Computed values

crystal, case, functional, remark, result
10-cation-layer free-standing (112̄0) slab of hexagonal wurtzite AlN (P63mc), with 1 adsorbed HF per face in a 27 Å² surface unit cell, one-shot HSE06 on r2SCAN+rVV10 orbitals and geometries, not checked against measurements; sensitive to the arrangement of H, "change in ionisation energy from the bare film (from the bulk band edge, mean of both faces) 1.09 eV"
a-SiO₂ with a surface OH coverage of 4.1 per nm², "bis(ethylcyclopentadienyl)ruthenium adsorbed on a full inhibitor layer of 2,2,6,6-tetramethyl-3,5-heptanedione (enol) (bound by Hthd + OH* → C11H19O2* + H2O; 1.4 per nm²), 1.45 nm² surface unit cell", transition-state theory on rev-vdW-DF2//r2SCAN+rVV10, not checked against measurements; one patch of a glass that a learned potential made; the reference layer relaxed to a lower form; the slab has a lower form; with estimated vibrations, Arrhenius activation energy of molecular desorption (250 °C) 0.64 eV; log10 of the rate constant of molecular desorption in s⁻¹ (150 °C) 10.6; log10 of the rate constant of molecular desorption in s⁻¹ (250 °C) 12.1; log10 of the rate constant of molecular desorption in s⁻¹ (350 °C) 13.0
reaction C5H6* → C5H5* + H* on the Rh(211) surface, -, RPBE//rev-vdW-DF2, not checked against measurements, reaction energy (each species adsorbed separately) -0.14 eV
InGaZnO₄ (amorphous), "In atom (bonded to 6 O at 2.09 to 2.27 Å), defect-free, melt-quenched sample 4", HSE06 on r2SCAN geometries, "such values missed their lab check, which had only other elements; a learned potential made the glass", quadrupole coupling C_Q of ¹¹⁵In -132 MHz